First-principles data

C10H10F6IN2P (space group C2/m), biaxial ε∥ = -1%, (100) plane by LDA => electron band mass 2.44 m_e
Mg2YBiO6 (space group R3) by rSCAN => electron band mass 0.54 m_e